Task: estimate the AM05 result for the Nb-Co-Al compound Nb2Co3Al3 in P4mm (+2.25% [110] uniaxial strain, lateral dimensions fixed).
Answer: near-Fermi-level density of states (DOS, window half-width ≈ 0.2 eV) 0.729 states/eV per atom

Q: What does SCAN give for the Zr-Sn compound Zr2Sn in P4/nmm?
A: The near-Fermi-level density of states (DOS, window half-width ≈ 0.2 eV) is 0.744 states/eV per atom.

Task: estimate the AM05 result for the Au-Cd-Sn-Bi compound AuCd2SnBi in P3m1.
Answer: near-Fermi-level density of states (DOS, window half-width ≈ 0.2 eV) 0.460 states/eV per atom

Task: estimate the LDA (VWN) result for the scandium zirconium arsenide ScZr2As in Cmcm.
Answer: near-Fermi-level density of states (DOS, window half-width ≈ 0.2 eV) 1.024 states/eV per atom

Q: What does DFT-LDA give for HfS (hafnium monosulfide) in P63/mmc?
A: The near-Fermi-level density of states (DOS, window half-width ≈ 0.2 eV) is 0.298 states/eV per atom, the average Fermi velocity is 4.995 10⁵ m/s, the G_Hill is 108.5 GPa, the isotropic Young's modulus in the Voigt–Reuss–Hill (VRH) scheme is 271.5 GPa, the C11 is 265.1 GPa and the C12 is 141.5 GPa.

Q: What does AM05 give for W4GaGeC2 in P-6m2?
A: The near-Fermi-level density of states (DOS, window half-width ≈ 0.2 eV) is 0.464 states/eV per atom.

Q: What does r2SCAN-L give for Ba6AlBiSb in P-6?
A: The near-Fermi-level density of states (DOS, window half-width ≈ 0.2 eV) is 0.976 states/eV per atom.

Q: What does DFT (PBEsol) give for the Lu-Ni compound LuNi5 in P6/mmm (uniaxial strain ε = +2% along [0001])?
A: The near-Fermi-level density of states (DOS, window half-width ≈ 0.2 eV) is 1.063 states/eV per atom, the spin polarization near the Fermi level is -22.20 %, the largest local spin magnetic moment μ_spin is 0.352 μB, the E(ε) − E(0) is 4.566 meV per atom and the uniaxial tensile stress (negative in compression) is 5.619 GPa.